[r²SCAN+rVV10] substitutional Mg_Hf defect at the (010) 180° domain wall of Pca2_1 Hf0.5Zr0.5O2, wall preserving the tetragonal pattern and polar-layer registry, alternating cation layers stacked along c, defect of charge -2 at (0, 0, 0) in the nonpolar parent cell, one per 53 Å² of wall: shortest bond of Mg (at its best place at the wall) = 2.05 Å, Bader charge of Mg (at its best place at the wall) = 1.78 e, shortest bond of Mg (in its preferred domain) = 2.05 Å, Bader charge of Mg (in its preferred domain) = 1.78 e
[r²SCAN+rVV10] Mg in place of Al paired with O in place of N at the 180° domain wall on (10-10) in wurtzite AlN, the zigzag inversion boundary IDB*, charge 0, defect at (0.333, 0.667, 0) and (-0.333, 0.333, 0) of the non-polar parent's cell, one defect per 93 Å² of wall: shortest bond of Mg (at its best place at the wall) = 1.97 Å, Bader charge of Mg (at its best place at the wall) = 1.70 e, shortest bond of O (at its best place at the wall) = 1.86 Å, Bader charge of O (at its best place at the wall) = -1.78 e, shortest bond of Mg (in its preferred domain) = 1.99 Å, Bader charge of Mg (in its preferred domain) = 1.70 e